bare Cu(111), etch step NF3(g) → F (on 3 Cu) + NF2 (on 1 Cu) (NF3 breaking its N-F bond), 0.88 nm² cell by r2SCAN+rVV10 (remark: a structure isn't fully relaxed) -> QTAIM charge of the reacting Cu atom in the transition state 0.10 e, QTAIM charge of the reacting N atom in the transition state 0.68 e, QTAIM charge of the reacting F atom in the transition state -0.40 e